formula & space group & system & method & remark & result \\
\hline
intermediate in the aqueous cleavage of the Si-O bond of Si(CH3)(OH)2-OSiH3 (a cluster model of a low-k organosilicate) by HF2⁻ & - & 1 further explicit water, etchant at 1 mol/L, associative path; at this point: adduct & ωB97M-V/SMD//B3LYP-D4 & - & Si-O Wiberg bond order (bond to the leaving group) 0.45; intrinsic atomic orbital charge on the central Si 1.82 e; intrinsic atomic orbital charge on the leaving O -0.97 e; Si-F Wiberg bond order (new bond) 0.47 \\
short-circuited IrO2(100)/Hf0.5Zr0.5O2(001)/IrO2(100) capacitor with a polar Pca2_1 film and O-terminated electrodes & - & 8 cation planes thick, ordered alloy, rutile IrO2 strained to fit the film, abrupt single-domain model, polarization counted from cubic fluorite, with 1 O removed for each outermost cation at its top interface, polarized toward the top interface & TASK on r²SCAN+rVV10 geometries & not checked against measurements; some inner layers became tetragonal or distorted; an electrode reconstructed; the reference film became distorted at an interface & shift of the top interface's electron barrier from the stoichiometric interface's -0.20 eV \\
Ru substituting for Al at the coincidence interface of Al-terminated θ-CuAl2(001) with Ti(0001) & - & one solute atom per 1.08 nm², with Ti strained 0.1% and -3.6% to fit a 3:15 surface-cell match at 15° rotation & r²SCAN & not checked against measurements; an idealized interface, with no sites tried inside the Ti; the partner has distorted; the host has moments that may be an artifact; the interface was relaxed in a higher electronic state & segregation energy from a substitutional site in bulk CuAl2 (negative if bound) (most stable site) -1.17 eV \\
amorphous-phase InGaZnO4 & - & O atom (bonded to 1 In, 1 Ga and 1 Zn; 2.48 Å from the defect) at interstitial H (charge -1; as H on metal; nearest metals In at 1.8 Å, In at 2.2 Å, Zn at 2.4 Å, Ga at 3.1 Å and Ga at 3.3 Å) & HSE06 on r²SCAN geometries & such values missed their lab check; a learned potential made the glass; usually not the lowest form at this charge; includes a lasting rearrangement of the glass & quadrupole coupling C_Q of ¹⁷O 5.12 MHz \\
wurtzite AlN & P63mc & Ni on Al's site, charge +1, spin 1, about C3v symmetry, nucleus: N with 1 Ni at 1.89 Å and 3 Al at 1.90 to 1.94 Å, 1.89 Å from the atom with the most spin, mean of 3 alike & r²SCAN on HSE06 geometries & may be spin-contaminated; in a test radical the isotropic part was over 25% off the all-electron value & isotropic ¹⁴N hyperfine coupling a 12.9 MHz; axial ¹⁴N hyperfine coupling b (A∥ = a + 2b) 4.47 MHz \\
otherwise adsorbate-free GaSb(110) surface & - & reaction AsH2* + H* → AsH* + H2(g) (elimination from an adsorbed fragment; the group's H leaves with the other site's H) at two bonded surface atoms (Ga-AsH2 and Sb-H), lateral cell area of 1.58 nm² & RPBE//r²SCAN+rVV10 & not checked against measurements; the path's product lies well above the lowest & reaction energy (to the separated products) 0.15 eV; reaction energy (to the adsorbed products, before desorption) 0.17 eV; desorption energy of the gaseous product -0.02 eV \\
hydroxylated m-HfO2(-111) termination (per nm²: 2.3 terminal OH, 2.3 μ-OH, 2.3 H2O) & - & surface Hf atom (bonded to 6 O, and to O of the adsorbate; 2.0 Å below the adsorbate-free surface's top heavy atom) beside intact adsorbed iPrOH, at a coverage of 0.76/nm² & PBEsol ΔSCF on r²SCAN+rVV10 geometries & its lab check passed, but had no case like this; its calibration, in a metal, may not carry over; less sure for a transition metal in a compound & core-level Hf 4f7/2 binding energy (from the vacuum level of the adsorbate-free surface, calibrated to one measured line) 20.77 eV \\
AuAl2 (purple plague) & #225 & N at a vacancy of Au near Au on Al's site & r²SCAN & - & relaxation volume (192-site supercell) -8.6 Å³; distance from the defect atom to the nearest Al atom 1.87 Å; Bader charge of the N defect atom -2.48 e \\
Ru (ruthenium) & #194 & scandium substitutional & r²SCAN & - & Bader charge of Sc 1.49 e; magnetic moment of Sc 0 μB; shortest Sc-Ru distance 2.70 Å \\
SiMe3(NHSiMe3) adsorbed on θ-TaN(0001), with a full layer of NH in the places of the next N & - & molecular adsorption, coverage 1.12 nm⁻² & vdW-DF2 & not checked against measurements; an idealized termination & adsorption energy (negative if bound) -0.68 eV \\
gas-phase protolysis SiH(N(CH3)2)3 + HCOOH → SiH(N(CH3)2)2(OCHO) + HN(CH3)2 & - & - & r²SCAN-D4//ωB97X-D3(BJ) & - & reaction enthalpy at 298 K -42.4 kJ/mol \\
amorphous SiO2 surface with 4.1 OH groups per square nanometer & - & reaction O-H* + O-BH2* → (O)2BH* + H2 (later ligand exchange; following O-H* + BH3 → O-BH2* + H2; the grafted B is bonded to one O and one OH of the surface), lateral cell size 1.45 nm² & transition-state theory on RPBE//r²SCAN+rVV10 & r2SCAN+rVV10 missed its lab check on barriers; one patch of a glass that a learned potential made & log10 of the rate constant of crossing the barrier in s⁻¹ (100 °C) 3.1; log10 of the rate constant of crossing the barrier in s⁻¹ (200 °C) 5.2; log10 of the rate constant of crossing the barrier in s⁻¹ (300 °C) 6.5; log10 of the rate constant of crossing the barrier in s⁻¹ (400 °C) 7.5 \\
zinc-blende gallium phosphide & - & zinc incorporated on the gallium sublattice complexed with oxygen incorporated on the phosphorus sublattice, charge -1, spin 1/2, about Cs symmetry, nucleus: P with 4 Ga at 2.36 to 2.37 Å, 6.0 Å from the atom with the most spin, mean of 2 alike & PBEsol on HSE06 geometries & this charge is never the stable one; the isotropic part lacks core polarization; in a test radical the isotropic part was over 25% off the all-electron value & isotropic ³¹P hyperfine coupling a 77.3 MHz; axial ³¹P hyperfine coupling b (A∥ = a + 2b) 4.83 MHz \\
InP & F-43m & ordered alloy with Al on 1 of 8 In sites, neutral In7AlP8 cell of symmetry F-43m, in tension along [111], other stresses relaxed & r²SCAN & - & transverse strain (along [1-10], at 1% tensile strain) -0.2 %; transverse strain (along [1-10], at 2.5% tensile strain) -0.5 %; transverse strain (along [1-10], at 5% tensile strain) -1.0 %; transverse strain (along [1-10], at 7.5% tensile strain) -1.4 %; transverse strain (along [1-10], at 10% tensile strain) -1.7 %; transverse strain (along [1-10], at 12.5% tensile strain) -1.9 % \\
Zn migration along the N-terminated Cu(111)/TiN(111) coincidence interface & - & lattices matched 4:3 by surface cells, in-plane rotation 30°, TiN lattice strained to fit by -2.4% and -2.4% & r²SCAN & this method missed its lab check; an idealized interface & activation energy including any defect formation (along [-101]) 0.71 eV; activation energy including any defect formation (along [1-21]) 0.71 eV; activation energy in the easiest direction minus the bulk's -1.19 eV; activation energy in the easiest direction minus the bulk's, plus the segregation energy -1.19 eV \\
otherwise passivated Si(001)-(2×1):H surface & - & reaction In(CH3)3(g) → In(CH3)2* + CH3* (dissociative adsorption) at the two atoms of one dimer (bare Si and bare Si), lateral cell size 2.36 nm² & r²SCAN+rVV10 & its k-points omit Γ, so the gap may be too wide & highest occupied level of the slab (before the step, relative to vacuum) -5.15 eV; lowest unoccupied level of the slab (before the step, relative to vacuum) -3.98 eV \\